Calculated properties

* Ag$_3$AuIn$_8$ (I4/m, No. 87): r²SCAN+SOC (remark: doubtful) average DOS within approximately ±0.4 eV of the Fermi level 0.343 states/eV per atom
* alpha-Sr$_2$CrO$_4$ (I4/mmm, No. 139), spins 120° spiral: r2SCAN average DOS within approximately ±0.4 eV of the Fermi level 0.447 states/eV per atom, largest atomic spin magnetic moment 1.615 μ_B, total energy with respect to the solution started from parallel spins 70.95 meV per Cr atom
* Ni$_4$AgPdSn$_8$ (C2/m, No. 12), -3% biaxial strain in the (001) plane, other dimensions held: r2SCAN average DOS within approximately ±0.4 eV of the Fermi level 0.301 states/eV per atom, E$_{strain}$ 28.30 meV/atom, average in-plane stress (σ$_{xx}$ + σ$_{yy}$)/2 (tensile > 0) -8.393 GPa
* SrAl$_6$Zn$_4$ (P$\bar{6}$m2, No. 187): HSE06 (remark: doubtful) average DOS within approximately ±0.4 eV of the Fermi level 0.310 states/eV per atom
* PdHgIn$_4$ (Fd$\bar{3}$m, No. 227): PBEsol average DOS within approximately ±0.4 eV of the Fermi level 0.359 states/eV per atom, relative energy E$_{rel}$ (reference: P4/mmm ordering) 1.530 meV/atom
* BaSrCaFeO$_6$ (P4/nmm, No. 129): r2SCAN average DOS within approximately ±0.4 eV of the Fermi level 0.340 states/eV per atom, electron spin polarization in an energy window around E$_F$ -88.42 %, largest atomic spin magnetic moment 2.393 μ_B, relative energy E$_{rel}$ (reference: F$\bar{4}$3m ordering) -6.212 meV/atom
* Ta$_2$Pt$_3$S$_6$Se$_4$ (P3m1, No. 156): r²SCAN+D3(BJ) average DOS within approximately ±0.4 eV of the Fermi level 0.266 states/eV per atom
* PdMn (P4/mmm, No. 123): MVS average DOS within approximately ±0.4 eV of the Fermi level 0.342 states/eV per atom, largest atomic spin magnetic moment 4.112 μ_B [experiment: PdMn (CuAuI type, P4/mmm): ordered moment 4.4 μB (for Mn, 298 K, neutron diffraction)]
* Cu$_2$CdSnS$_4$ (CCdTS) (Ama2, No. 40): r2SCAN average DOS within approximately ±0.4 eV of the Fermi level 0.297 states/eV per atom, relative energy E$_{rel}$ (reference: I$\bar{4}$2m ordering) 91.79 meV/atom
* Ta$_3$WCo$_8$ (R3m, No. 160), spins ferromagnetic: LDA average DOS within approximately ±0.4 eV of the Fermi level 1.493 states/eV per atom, largest atomic spin magnetic moment 0.012 μ_B
* LuTi$_3$N$_4$ (P6$_3$/mmc, No. 194): HSE06 average DOS within approximately ±0.4 eV of the Fermi level 0.291 states/eV per atom
* Lu6Se5 (C2/m), +1.6% biaxial strain in the (001) plane, other dimensions held: r²SCAN+D3(BJ)-ATM average DOS within approximately ±0.4 eV of the Fermi level 0.542 states/eV per atom
* YbFe$_2$Ge$_2$ (I4/mmm, No. 139), spins ferromagnetic: r2SCAN (remark: doubtful) average DOS within approximately ±0.4 eV of the Fermi level 2.343 states/eV per atom, electron spin polarization in an energy window around E$_F$ 8.38 %
* UTcC$_2$ (Pnma, No. 62), +3% shear strain between [001] and [100]: HSE12 average DOS within approximately ±0.4 eV of the Fermi level 0.553 states/eV per atom
* NbMoCu$_2$Al$_4$ (C2, No. 5): PBEsol (remark: doubtful: it relaxed to a cell whose proportions differ from the given one's by over 8%) average DOS within approximately ±0.4 eV of the Fermi level 0.620 states/eV per atom, relative energy E$_{rel}$ (reference: P$\bar{4}$m2 ordering) -4.387 meV/atom
* Au$_6$Sn$_2$Bi$_3$Sb (Amm2, No. 38), +1.6% uniaxial strain along [001], other dimensions held: HSE06 average DOS within approximately ±0.4 eV of the Fermi level 0.346 states/eV per atom, E$_{strain}$ 2.073 meV/atom, axial stress under uniaxial loading (tensile positive) 1.690 GPa
* C$_8$H$_7$Cl$_4$N$_2$O$_2$ (P2$_1$/m, No. 11), at 4.5 GPa: r²SCAN+D3(BJ) average DOS within approximately ±0.4 eV of the Fermi level 0.036 states/eV per atom
* YRu$_3$AlSn (P6/mmm, No. 191): r2SCAN average DOS within approximately ±0.4 eV of the Fermi level 1.019 states/eV per atom, relative energy E$_{rel}$ (reference: P$\bar{6}$m2 ordering) -1.296 meV/atom
* SnW$_3$Se$_5$Te$_3$ (P3m1, No. 156): TM average DOS within approximately ±0.4 eV of the Fermi level 0.471 states/eV per atom
* Ti₃ReSe₈ (P-3m1, No. 164): BEEF-vdW average DOS within approximately ±0.4 eV of the Fermi level 0.545 states/eV per atom, electron spin polarization in an energy window around E$_F$ 19.26 %, largest atomic spin magnetic moment 0.689 μ_B
* La$_3$Sc$_2$In$_2$N$_7$ (I4/mmm, No. 139): r2SCAN average DOS within approximately ±0.4 eV of the Fermi level 0.042 states/eV per atom
* Mg$_4$NiPtS$_8$ (C2/m, No. 12), +1.6% uniaxial strain along [100], other dimensions held: r2SCAN (remark: doubtful: the average over energy may be far from the value at the Fermi level itself, and can even change the other way) average DOS within approximately ±0.4 eV of the Fermi level 0.322 states/eV per atom
* Pt$_3$NiTe$_8$ (R$\bar{3}$m, No. 166), on the lattice of Pt3NiSe8: LDA average DOS within approximately ±0.4 eV of the Fermi level 0.482 states/eV per atom
* IrAlO$_4$ (Cmmm, No. 65): HSE06 average DOS within approximately ±0.4 eV of the Fermi level 0.286 states/eV per atom